DFT results

adsorbate-free Ru(0001), surface Ru atom (bonded to 9 Ru, and to O of the adsorbate; level with the adsorbate-free surface's top heavy atom) beside intact adsorbed BuPO3H2, 0.63 nm⁻² coverage by PBEsol ΔSCF on r2SCAN+rVV10 geometries (remark: its lab check passed, but had no case like this) → BE(Ru 3d5/2) relative to the Fermi edge with single-line experimental calibration 279.89 eV, Ru 3d5/2 core-level shift with respect to the substrate line -0.11 eV